{"compound": "Mg₂Cd₂I₅Cl₃", "system": "2D form", "method": "LDA", "remark": "doubtful", "electron affinity (EA) [eV]": 4.10}
{"compound": "indium gallium antimonide (InGaSb₂)", "space_group": "P3m1, No. 156", "system": "(112̄0) surface plane, 8.9 Å film", "method": "PBE+D3(BJ)", "electron affinity (EA) [eV]": 3.81}
{"compound": "In2S3", "space_group": "R-3c", "system": "(0001) surface, 11.9 Å film", "method": "PBEsol+D3(BJ)", "electron affinity (EA) [eV]": 5.93}
{"compound": "GaNbO4", "space_group": "C2/m", "system": "(001) surface, 18.9 Å film", "method": "HSE06@PBE", "electron affinity (EA) [eV]": 2.79}